Simulation summary

With r2SCAN on r2SCAN+rVV10 geometries, we obtain for a surface Zn atom (bonded to 5 O; 3.2 Å below the adsorbate-free surface's top heavy atom) beside the adsorbed product of the step O-H* + O-AlMeCl* → (O)2AlCl* + CH4 (earlier: AlMe2Cl monomer binds at O-H and loses Me as CH4) on amorphous InGaZnO₄ with a surface OH density of 6.9 nm⁻² (surface coverage 0.86 nm⁻²) (remark: one small patch, and a learned potential made the glass; the surface is metastable, as it has a lower form; the product may have lower forms) a net Bader charge of the zinc atom in the ground state of 1.36 e and an atoms-in-molecules (AIM) charge on Zn with the core vacancy present and its charge counted of 1.95 e.
Calculations on HN(CH₃)₂ on Al-terminated Ni₂Al₃(101̄1) with optB88-vdW//rev-vdW-DF2 (remark: the same calculation in rev-vdW-DF2 missed its lab check) yield an E_ads (negative if bound) of -1.37 eV and a formation energy (gas-phase references: CH₄, NH₃, H₂) of 0.51 eV.
Calculations on a C atom (in C4H10O3P; bonded to 2 H, C and P) of reacted BuPO3H2 (split into C4H10O3P (on Hf) and H (on O)) on amorphous HfO2 with 6.7 OH per nm² (coverage 0.42 per nm²) with r2SCAN+rVV10 (remark: one small patch, and a learned potential made the glass; other products may be lower) yield a smallest bonded C–H distance of 1.09 Å, a d_max(C–H) of 1.10 Å, a C-C bond distance of 1.53 Å, a d(C–P) of 1.79 Å and a height relative to the topmost heavy atom of the surface before adsorption of 0.7 Å.
Calculations on the aqueous cleavage of the Ti-N bond of Ti(OOH)(OH)2-NHTi(OH)3 (a cluster model of titanium nitride in peroxide) by water (3 further explicit waters, in pure water, hydrolysis) with r2SCAN-D4/SMD//B3LYP-D4 (remark: this method missed its lab check; includes the metal's uptake of water; the metal may hold too few waters; forms with a further bridge, which can be much lower, were left out) yield a free energy of the pre-reaction complex with respect to the isolated reactants at 25 °C of -12.7 kJ/mol and a G_rel(TS) referenced to separated reactants, Ti-N bond cleavage plus H transfer, 25 °C of 3.0 kJ/mol.
Calculations on Cr on Si's site at the 30° Shockley partial in Si (space group Fd-3m) (Burgers vector 1/6⟨112⟩, line along ⟨110⟩, glide plane (111), core structure: glide set, with its core atoms paired along the line, one defect per 15.4 Å of line) with DFT-r2SCAN yield a nearest-neighbor distance of Cr at the dislocation core, charge state -1 of 2.38 Å, a Löwdin atomic charge of Cr at the dislocation core (defect charge state -1) of 0.71 e, a m_Hirshfeld(Cr) at the dislocation core, q = -1 of 3.05 μB, a lowest-energy site to core center distance (q = -1) of 0.8 Å and a percentage excess in Voronoi volume, in the pristine core, at its preferred site in charge state -1 of 1.9 %.
Calculations on substitutional Fe on the B site (Fe_B) in c-BN (charge -1, spin 2, about D2d symmetry, nucleus: Fe with 4 N at 1.84 Å, part of the defect and with the most spin) with r2SCAN on HSE06 geometries (remark: transition-metal guests' couplings missed their lab check; the orbital term is left out, and may be large) yield an isotropic hyperfine constant a of iron-57 of -7.38 MHz and an iron-57 axial hyperfine constant (A∥ − A_iso)/2 of 5.22 MHz.
Calculations on an N atom (bonded to 2 C and Hf) of intact adsorbed Hf(NEt2)4 on clean Ru(0001) surface (surface coverage 0.63 nm⁻²) with PBEsol ΔSCF on r2SCAN+rVV10 geometries (remark: not checked against measurements; the hole is probably overscreened in this small cell; a charge-transfer final state, so the main line may lie higher) yield a core-level N 1s binding-energy shift (relative to N bonded to 2 C and Hf in gaseous Hf(NEt2)4, after adding the adsorbate-free surface's work function) of 0.37 eV.
With DFT-HSE06, we obtain for a F interstitial defect paired with substitutional Mn on the Ga site (Fᵢ–Mn_Ga) in wurtzite GaN (space group P6₃mc) (charge -1, spin 2, about Cs symmetry, nucleus: Ga with 4 N at 1.94 to 1.96 Å, 3.2 Å from the atom with the most spin) (remark: the isotropic part lacks core polarization) an isotropic hf interaction constant a of ⁶⁹Ga of 16.8 MHz and a Ga-69 dipolar hyperfine constant A_dip (A∥ = A_iso + 2A_dip) of 1.17 MHz.
With r2SCAN+rVV10, we obtain for t-phase Hf₀.₇₅Zr₀.₂₅O₂ (P42/nmc) with 12.5% Y (cation-site basis) and 3.12% compensating O vacancies (O-site basis) (fully relaxed, single Hf₂₁Zr₇Y₄O₆₂ SQS) a mean Z* of Y of 3.97 e, a mean Z* of Hf of 5.23 e, a mean Z* of Zr of 5.33 e and a mean Z* of O of -2.63 e.
Calculations on Sn on S's site in 2H-MoS2 (space group P63/mmc) with DFT-HSE06 yield a zero-phonon line for electron capture in charge state 0 of 0.73 eV, a classical ΔEb for nonradiative electron capture at charge 0 of 0.55 eV and an Eem (radiative e⁻ capture, initial charge 0) of 0.58 eV.
Calculations on the second intermediate in the aqueous cleavage of the Si-N bond of Si(NH2)2(OH)-N(SiH3)2 (a cluster model of silicon nitride) by HF with HCl (3 further explicit waters, etchant at 1 mol/L, its parts already together, associative path; at this point: adduct) with B3LYP-D4/C-PCM yield a distance between the central Si and the leaving N of 1.741 Å, an interatomic distance between Si and F in the new bond of 1.647 Å and a new bond–leaving group bond angle of 113 degrees.
Calculations on the reaction H2O* + F* → HF* + OH* on Al/Cu-terminated η2-CuAl(001) (axes b < c < a) with harmonic transition-state theory on RPBE//rev-vdW-DF2 yield a lg(k_rev/s⁻¹) at 300 °C, site-normalised, unit coverages of 12.3.